Calculated properties

magnesium iron tin oxide MgFeSn2O6 (R3), neutral Sn_Fe center, periodic cell with 40 atoms by r²SCAN -> near-E_F spin polarization -90.71 %, total spin moment m_s of the cell 12 Bohr magnetons, maximum local spin moment 3.510 Bohr magnetons
ordered Hf0.5Ti0.5VSe4, neutral Hf_V center in a sheet, periodic cell with 36 atoms by GGA-PBEsol (remark: doubtful: the cells may be in different spin or electronic states, so their differences needn't come from the stated change) -> near-E_F spin polarization 16.41 %, total spin moment m_s of the cell 3.206 Bohr magnetons
Ta3NbV2C6 (P3m1), Mn substituting for V (site 2 of 2), 1 in 8 by r2SCAN+rVV10 (remark: doubtful) -> near-E_F spin polarization 7.85 %, total spin moment m_s of the cell 5.385 Bohr magnetons, maximum local spin moment 2.832 Bohr magnetons
Fe2Pd3Au intermetallic (P4/mmm), (1 1 0) face, 7.7 Å thick film by r²SCAN (remark: doubtful) -> near-E_F spin polarization -51.31 %